We ran DFT-PBEsol on Zn on Zr's site in monoclinic ZrO2 (space group P21/c) (charge -2) and found that its Zn–O distance (4th nearest O atom) is 2.20 angstrom, its bond-stretching force constant k between Zn and its 4th closest O atom is 0.3 eV/Å², its Zn–O distance (5th nearest O atom) is 2.32 angstrom, its bond-stretching force constant k between Zn and its 5th closest O atom is -1.2 eV/Å², its Zn–O distance (6th nearest O atom) is 2.35 angstrom and its bond-stretching force constant k between Zn and its 6th closest O atom is -1.2 eV/Å². We ran DFT-HSE06 on Zn substituting for Be (ZnBe) in wurtzite BeO (charge state -2) and found that its Zn–O distance (4th nearest O atom) is 2.42 angstrom and its bond-stretching force constant k between Zn and its 4th closest O atom is 2.1 eV/Å².